LAK gives SiSn (Pmma) (-1.2% biaxial strain in the (100) plane) (remark: doubtful: so small a gap may close between the k-points) a calculated E_g of 0.0 eV.

DFT (r2SCAN) predicts that SrPbAsI (Pmm2) (at 2 GPa) has a calculated E_g of 0.3 eV.

HSEsol gives Pt4SSeTe6 (Pm) a calculated E_g of 0.0 eV.

rSCAN gives ScNbSi2 (Amm2) a calculated E_g of 0.0 eV.

DFT (r2SCAN) predicts that PbV2SnO6 (Fm-3m) has a calculated E_g of 0.0 eV.

DFT (PBE) gives Hf2Zr3N5 (R-3m) (-3% biaxial strain in the (0001) plane) a calculated E_g of 0.0 eV.

PBE+D3(BJ) predicts that Ca2Mg2OF6 (Pmmn) (-1% biaxial strain in the (001) plane) has a calculated E_g of 4.8 eV.

rev-vdW-DF2 predicts that a nanosheet of lead sulfide (on the lattice of SnS) has a calculated E_g of 1.5 eV.

DFT (PBEsol) predicts that Cd4S2TeSe (Pm) (Pm order with 46% unlike pairs) has a calculated E_g of 0.3 eV.

HSE06@PBE predicts that AlNbO4 (P-4m2) (at 10 GPa) has a calculated E_g of 4.4 eV.

rev-vdW-DF2 predicts that Ru3HgC (Pm-3m) (-1% uniaxial strain along [110]) has a calculated E_g of 0.0 eV.

DFT (PBE) predicts that BaPbSn2O6 (Amm2) (+1.6% biaxial strain in the (001) plane) (remark: doubtful) has a calculated E_g of 0.4 eV.